DFT results

Ta₂Si [No. 140], defect pair of a Ta vacancy defect and a N interstitial defect (v_Ta–Nᵢ) by DFT (PBEsol) (remark: not checked against measurements) -> formation energy above that of the most favorable N site, at the Ta-rich extreme where the formation energy of a native defect falls to zero 3.78 eV, formation energy above that of the most favorable N site, at the Si-rich extreme where the formation energy of a native defect falls to zero 1.35 eV, formation energy above that of the most favorable N site, for chemical potentials at the middle of their allowed range 2.32 eV
Al₅Mo [No. 167], defect pair of an Al vacancy defect and a N interstitial defect (v_Al–Nᵢ), vacancy on the 18e Al site by RPBE (remark: not checked against measurements; probably only metastable against splitting into two defects) -> formation energy above that of the most favorable N site, at the Al-rich extreme where the formation energy of a native defect falls to zero 1.30 eV, formation energy above that of the most favorable N site, at the Mo-rich extreme where the formation energy of a native defect falls to zero 0.81 eV, formation energy above that of the most favorable N site, for chemical potentials at the middle of their allowed range 1.05 eV
Zr₄Al₃ [No. 191], defect pair of a Zr vacancy defect and a N interstitial defect (v_Zr–Nᵢ), vacancy on the 2d Zr site by DFT (PBEsol) (remark: not checked against measurements; probably only metastable against splitting into two defects) -> formation energy above that of the most favorable N site, at the Zr-rich extreme where the formation energy of a native defect falls to zero 4.05 eV, formation energy above that of the most favorable N site, at the Al-rich extreme where the formation energy of a native defect falls to zero 2.86 eV, formation energy above that of the most favorable N site, for chemical potentials at the middle of their allowed range 3.46 eV
Mo5Si3 [I4/mcm], interstitial N next to a vacancy of Mo, vacancy on the 16k Mo site, in a hole beside the vacant site by DFT (r2SCAN) (remark: not checked against measurements) -> formation energy above that of the most favorable N site, at the Mo-rich extreme where the formation energy of a native defect falls to zero 1.75 eV, formation energy above that of the most favorable N site, at the Si-rich extreme where the formation energy of a native defect falls to zero 0.59 eV, formation energy above that of the most favorable N site, for chemical potentials at the middle of their allowed range 0.91 eV
Pd₂Al₃ [No. 164], defect pair of an Al vacancy defect and a N interstitial defect (v_Al–Nᵢ), vacancy on the 2d Al site, in a hole beside the vacant site by DFT (r2SCAN) (remark: not checked against measurements; a lower pair with a displaced host atom isn't counted; only metastable, as the same atoms are lower as a pair) -> formation energy above that of the most favorable N site, at the Pd-rich extreme where the formation energy of a native defect falls to zero 2.06 eV, formation energy above that of the most favorable N site, at the Al-rich extreme where the formation energy of a native defect falls to zero 3.47 eV, formation energy above that of the most favorable N site, for chemical potentials at the middle of their allowed range 2.59 eV
Ni₅Al₃ [No. 65], defect pair of a Ni vacancy defect and a N interstitial defect (v_Ni–Nᵢ), vacancy on the 4e Ni site, with the a axis shorter than b by DFT (PBEsol) (remark: not checked against measurements) -> formation energy above that of the most favorable N site, at the Ni-rich extreme where the formation energy of a native defect falls to zero 0.54 eV, formation energy above that of the most favorable N site, at the Al-rich extreme where the formation energy of a native defect falls to zero 0.20 eV, formation energy above that of the most favorable N site, for chemical potentials at the middle of their allowed range 0.37 eV